When the (010) face of chromium boride Cr2B (Fddd, #70) (7.3 Å film) is calculated with TASK, the electronic DOS in a window of about ±0.2 eV centered on the Fermi energy is 0.904 states/eV per atom.
We ran HSEsol on intermetallic BaMgAg (I4/mmm, #139) and found that its electronic DOS in a window of about ±0.4 eV centered on the Fermi energy is 0.651 states/eV per atom.